Simulation summary

trigonal W₂C (P-31m), point defect Be_W, chemical-potential range limited by precipitation of the pure elements or by vacancies forming spontaneously, without other compounds as competing phases; RPBE on r²SCAN geometries (remark: not checked against measurements); solution energy (W-rich, Be from bulk Be): 0.70 eV; solution energy (C-rich, Be from bulk Be): 0.64 eV
gas-phase ligand exchange Rh(hfac)(CO)2 + SiH2I2 → RhI(CO)2 + SiH2IOC(CF3)(CHC(CF3)(O)), hfac: hexafluoroacetylacetonate; transition-state theory with Eckart tunneling on r²SCAN-D4//ωB97X-D3(BJ) (remark: not checked against measurements); log10 of the rate constant in cm³ molecule⁻¹ s⁻¹ (100 °C, high-pressure limit): -27.1; log10 of the rate constant in cm³ molecule⁻¹ s⁻¹ (200 °C, high-pressure limit): -24.8; log10 of the rate constant in cm³ molecule⁻¹ s⁻¹ (300 °C, high-pressure limit): -23.3; log10 of the rate constant in cm³ molecule⁻¹ s⁻¹ (400 °C, high-pressure limit): -22.2